Simulation summary

| compound | symmetry | system | method | remark | result |
|---|---|---|---|---|---|
| okayamalite (Ca2SiB2O7) | - | (201) slab, top layer 2 O, then O, from the bulk band edges | HSE06 hybrid DFT | - | IP 7.71 eV |
| GaAgSiSe4 | I-4 | Ga on the Ag site (Ga_Ag) | r²SCAN+rVV10 with HSE06 band edges | further charges may be stable | PL FWHM (300 K, electron capture, initial charge +2) 0.37 eV |